Zn2ZrS4 (P3m1, No. 156)
functional: r²SCAN+rVV10
volume: 20.9 Å3/atom